* Ag3Al4AuO8 (Imm2): AM05 (remark: doubtful: it includes the strain energy of another functional's geometry) ΔH_mix relative to AgAlO2 (P63/mmc) and AuAlO2 (P63/mmc) -6.245 meV per atom